Task: estimate the LDA result for Sn2OH2 [C2/m, no. 12] ((010) in-plane biaxial strain of -1.5%).
Answer: strain energy 1.835 meV atom⁻¹ and mean in-plane stress σ∥ (positive = tensile) -1.390 GPa

Task: estimate the CHGNet 0.3.0 (machine-learned potential) result for AgBiSeTe [R3m] (+2.4% biaxial strain in the (11-20) plane, other dimensions held).
Answer: strain energy 4.092 meV atom⁻¹ and mean in-plane stress σ∥ (positive = tensile) 0.794 GPa

Q: What does PET-OMat-S (machine-learned potential) give for Al2NP [R3m, no. 160] (uniaxially strained by +0.8% along [1-100])?
A: The strain energy is 0.482 meV atom⁻¹ and the applied uniaxial stress (σ > 0 for tension) is 1.202 GPa.

Task: estimate the rigid-ion Morse (force field) result for SnSiO4 [Pmn21, no. 31] ((001) in-plane biaxial strain of -0.5%).
Answer: strain energy 0.617 meV atom⁻¹ and mean in-plane stress σ∥ (positive = tensile) -1.985 GPa